Crystal & Space group & Case & Method & S (ne = 10¹⁹ cm⁻³, T = 900 K, τ⁻¹ ∝ DOS) [μV K⁻¹] & Thermopower at 900 K for 10¹⁹ cm⁻³ hole doping with a scattering rate proportional to the density of states [μV K⁻¹] \\
\hline
Zr₇I₆Br₈ & R3, #146 & temperature: 900, bands: hse06, doping: 19 & Boltzmann transport with scattering in proportion to the density of states (r2SCAN's bands fitted to HSE06's, with spin-orbit coupling) & -463 & 399 \\